| Crystal | Space group | System | Functional | Remark | Result | experiment |
|---|---|---|---|---|---|---|
| monoclinic MoReS4 | Pc | - | rev-vdW-DF2 | - | theoretical band-gap energy 0.0 eV | - |
| orthorhombic ordered Mg0.5Zn0.5GaAlO4 | Imm2 | - | DFT (r2SCAN) | - | unit cell dimension a 5.765 Å; b 5.845 Å; length of lattice vector c 8.233 Å | - |
| rhombohedral Ta6TiC7 | R-3m | - | DFT (PBEsol) | - | electronic density of states near the Fermi level (within about 0.4 eV) 0.304 states/eV per atom | - |
| trigonal MgZn5S5Se | P3m1 | substitutional P on the Se site (P_Se), 1 in every 4 substituted | PBEsol+D3(BJ) | doubtful: the moment doesn't fit the electron count, so bands are partly filled on this k-mesh | theoretical largest energy gap near the Fermi level 1.484 eV; theoretical HOMO-LUMO energy gap ΔEHL 0.000 eV | - |
| tetragonal Fe5Pt3PdNi(110) surface | P4mm | 7.5 Å thick film | hybrid DFT (HSE06) | - | theoretical band-gap energy 0.0 eV | - |
| MoNiCu2 | P4mm | (110) surface, 7.3 Å film | r²SCAN+rVV10 | - | work function φ 4.5 eV | - |
| orthorhombic Ti2NiPd | Cmmm | - | mBEEF | - | theoretical band-gap energy 0.0 eV | - |
| monoclinic Pd3Au2SnAs2 | Cm | - | rev-vdW-DF2 | doubtful: it includes the strain energy of another functional's geometry | formation energy from the elements -0.1 eV/atom | - |
| rutile TiO2 | P42/mnm | - | QSGW | - | theoretical band-gap energy 4.0 eV | band gap = 3.0 eV (rutile, bulk) |
| BaNiAuP | P4/nmm | (100) surface, 5.8 Å film | HISS | doubtful | work function φ 3.1 eV | - |
| orthorhombic CV2(001) surface | Pbcn | 7.5 Å thick film | hybrid DFT (HSE06) | - | electronic density of states near the Fermi level (within about 0.2 eV) 0.304 states/eV per atom | - |
| monoclinic Li2CdSiTeSe3 | Cm | - | DFT (r2SCAN) | - | compression modulus 36 GPa | - |
| rocksalt lead sulfide | - | substitutional Tl on the Pb site (Tl_Pb), 1 in every 16 substituted | DFT (r2SCAN) | - | unit cell dimension a 5.968 Å; doped-site bond distance d_avg, averaged over the 6 nearest neighbours 3.035 Å; relative change in volume per atom -0.378 % | - |
| Ir2RhAl8 | Immm | (001) surface, 5.7 Å film | hybrid DFT (HSE06) | - | work function φ 4.7 eV | - |
| Bi3SbSeTe5 | R3m | I substituting for Se, 1 in 4 | TASK | - | theoretical largest energy gap near the Fermi level 0.815 eV; theoretical HOMO-LUMO energy gap ΔEHL 0.000 eV | - |
| L12 TiRh3 | - | substitutional Pd on the Rh site (Pd_Rh), 1 in every 24 substituted | DFT (PBEsol) | - | substitutional energy 0.0 eV | - |
| TiPt2Al | - | (110)-cut slab, about 8 Å thick, with gallium in place of the outermost aluminum | DFT (PBEsol) | - | work function φ 4.6 eV | - |
| tetragonal Cs2SrMgBi2 | P-4m2 | neutral Sr-on-Cs antisite (Sr_Cs), 24-atom cell, μi = μi(pure element) | DFT (r2SCAN) | - | E_form 0.6 eV | - |
| CoPt2Ni3 | P3m1 | - | DFT (r2SCAN) | - | lowest zone-center optical phonon frequency (negative if imaginary) 50.64 cm⁻¹ | - |
| tetragonal AgInGeO4 | I-4 | - | DFT (r2SCAN) | - | volume per atom 16 Å³ per atom | - |
| PtNiSi | P4/nmm | (001) surface, 12.0 Å film | DFT (PBEsol) | - | E_surf 1.9 J/m2 | - |
| As2Te3 | - | Cl substituting for Te (3-fold site) in a sheet, 16.7% Cl | optPBE-vdW | doubtful | total magnetization of the cell 0.500 μB; maximum site-projected spin moment 0.085 μB | - |
| tetragonal Zr2Ni2Sn(100) surface | P42/mnm | 14.0 Å thick film | r²SCAN+rVV10 | - | work function φ 3.7 eV | - |
| Co3NiCu10 | C2 | - | MACE-MPA-0 (machine-learned potential) | - | transverse wave speed cT in a polycrystalline solid 2.601 km s⁻¹; Debye characteristic temperature from elastic data 382.4 K | - |